Compound & Space group & System & Theory & Result \\
\hline
ordered Cd₀.₇₅Zn₀.₂₅S₀.₁₂₅Se₀.₈₇₅ & P3m1 & +4.5% biaxial strain in the (0001) plane, other dimensions held & Stillinger-Weber (force field) & energy relative to the unstrained structure 44.63 meV per atom; avg. in-plane stress (+ = tension) 5.648 GPa \\
ordered Cd₀.₂Hg₀.₈Se₀.₆Te₀.₄ & Imm2 & +1.6% biaxial strain in the (001) plane, other dimensions held & DFT-HSE06 & energy relative to the unstrained structure 4.774 meV per atom; avg. in-plane stress (+ = tension) 1.448 GPa \\
ordered Ge₀.₁₂₅Si₀.₈₇₅ & P4̄m2 & -4.5% uniaxial strain along [001], other dimensions held & DFT-r2SCAN & energy relative to the unstrained structure 21.82 meV per atom; σ_uniaxial (tensile > 0) -7.654 GPa \\
C1 Ge3 Si2 & P3m1 & +0.5% biaxial strain in the (10-10) plane & SevenNet-0 (machine-learned potential) & energy relative to the unstrained structure 0.354 meV per atom; avg. in-plane stress (+ = tension) 0.646 GPa \\
LuSb2O4Cl & P4/mmm & +1.6% biaxial strain in the (100) plane & DFT-PBEsol & energy relative to the unstrained structure 2.995 meV per atom; avg. in-plane stress (+ = tension) 1.957 GPa \\
Pd5 Rh1 & P4/mmm & -3% biaxial strain in the (100) plane, other dimensions held & PET-OMat-S (machine-learned potential) & energy relative to the unstrained structure 35.05 meV per atom; avg. in-plane stress (+ = tension) -13.73 GPa \\
Mg1 O3 Zn2 & I4̄m2 & -1% biaxial strain in the (001) plane & MS1 & energy relative to the unstrained structure 0.778 meV per atom; avg. in-plane stress (+ = tension) -1.015 GPa \\
Br1 H2 I3 Tl2 & Fmm2 & +0.5% biaxial strain in the (001) plane & DFT-r2SCAN & energy relative to the unstrained structure 0.141 meV per atom; avg. in-plane stress (+ = tension) 0.136 GPa \\